First-principles data

* silanol-terminated SiO2(101) in the α-cristobalite structure, α_OH = 4.9 OH/nm² (single silanols only), reaction O-SiH2(NEt2)* + O3 → O-SiH(NEt2)(OOOH)* (oxidant's insertion; following O-H* + SiH2(NEt2)2 → O-SiH2(NEt2)* + HNEt2; the grafted Si is bonded to one O of the surface), 1.63 nm² cell: r2SCAN+rVV10 zero-point correction to E_a from the adsorbed state -0.09 eV, ZPE(TS) − ZPE(separated reactants) -0.04 eV, ΔZPE_ads before reaction 0.05 eV, ZPE contribution to the overall reaction energy, from the separated reactants to the product 0.18 eV